First-principles data

[r2SCAN meta-GGA] tetragonal ordered In0.5Ga0.25Al0.25P (P-4m2, No. 115): lattice constant a = 4.009 Å, lattice constant c = 11.39 Å